In3NPAs (#44) by PBEsol+D3(BJ) (remark: without LO-TO splitting) => ω_max(Γ) 416 cm^-1
intermetallic Fe2Pt2PdNi (#8) by EAM (force field) (remark: without LO-TO splitting) => ω_max(Γ) 251 cm^-1